formula; symmetry; functional; atomic volume [Å3/atom]
Be3Cd5Se4Te4; R3m; MACE-MPA-0 (machine-learned potential); 28.1
Nb5Pt; Cmmm; HSE06; 17.2
Ge7SiSn2; P1; PBEsol; 24.6
Al3AsGaSb3; Pmm2; r2SCAN; 27.6